* Cr₄Ti₄CN₃ in I4mm: MACE-MPA-0 (machine-learned potential) bulk elastic modulus 229 GPa